DFT results

HfPt2O6(11-20) slab (P-31m), 10.4 Å thick layer
functional: DFT (r2SCAN)
valence band maximum below the vacuum level: 6.5 eV